Formula & Symmetry & System & Theory & Remark & Result & measured \\
\hline
tetragonal Ag$_2$HgGeS$_4$ & I-42m, tetragonal & neutral Ag vacancy (V$_{\mathrm{Ag}}$) & DFT-r2SCAN & - & change in total supercell magnetisation on introducing a vacancy 0.00 Bohr magnetons & - \\
orthorhombic Ca$_5$Si$_2$O$_8$(SO$_4$) & Pnma, orthorhombic & - & an estimate of Ce³⁺'s light (r2SCAN+U ΔSCF and a learned potential's force constants) & - & estimated Stokes shift of the Ce³⁺ emission 0.32 eV; est. emission FWHM per band (Ce³⁺ doublet, 300 K) 229 meV & - \\
tetragonal MgZnS$_2$ & P-4m2, tetragonal & neutral Zn vacancy (V$_{\mathrm{Zn}}$) & r2SCAN+rVV10 & - & change in total supercell magnetisation on introducing a vacancy 0.00 Bohr magnetons & - \\
triclinic Gd$_2$Mo$_4$O$_{15}$ & P-1, triclinic & - & r2SCAN+U & - & crystallographic density D$_x$ 4.88 g cm⁻³; energy relative to competing phases 1 meV per atom & - \\
monoclinic Zr$_3$SnO$_8$ & P2, monoclinic & - & DFT-HSE06 & - & computed bandgap 5.23 eV & - \\
tetragonal NbAs & I4$_1$md, tetragonal & (110)-oriented surface & DFT-PBEsol & - & work function φ 4.05 eV & - \\
tetragonal Ga$_2$SbP & P-4m2, tetragonal & - & DFT-HSE06 & - & mean atomic volume 24.4 Å³ per atom & - \\
hexagonal InAlO$_3$ & P6$_3$/mmc, hexagonal & (10-10)-oriented surface & DFT-r2SCAN & - & electron affinity (semilocal DFT) 3.16 eV; semilocal ionisation potential IP = E$_{vac}$ − E$_V$ 6.25 eV & - \\
Ti5VIr6 & Immm & (123) surface & DFT-r2SCAN & on (123), with the saddle 0.70 eV below the gas & r2SCAN activation energy for H$_2$O dissociation from the gas phase 0.00 eV & - \\
RaF2 & Fm-3m & - & DFT-HSE06 & - & ΔH$_f$ -3.92 eV atom⁻¹ & - \\
Y8C3O2 & C2/m & (100) surface & DFT-r2SCAN & - & γ$_{surf}$ 1.07 J/m^2 & - \\
monoclinic Mn$_4$Co$_4$GeSi$_3$ & Pm, monoclinic & - & DFT-r2SCAN & - & crystallographic density D$_x$ 6.92 g cm⁻³; energy relative to competing phases 19 meV per atom; cohesive energy (E$_{coh}$) 4.54 eV atom⁻¹; N(E$_F$) 0.17 per eV per atom & - \\
monoclinic ZrMoO$_5$ & C2/c, monoclinic & start: r²SCAN & G0W0 from r2SCAN & - & minimum direct G0W0 band gap (r2SCAN starting point) 4.65 eV; r2SCAN-based G0W0 direct–fundamental gap difference 0.08 eV & - \\
Pb7MgZr8O24 & P1 & - & B3LYP & - & ΔH$_f$ -2.78 eV atom⁻¹ & - \\
chalcopyrite ZnSiAs$_2$ & - & - & G0W0 with spin-orbit coupling & - & computed bandgap 1.85 eV & band gap 1.74 eV \\
Mg32Rh31InSi32 & Cm & - & DFT-r2SCAN & - & computed bandgap 0.00 eV & - \\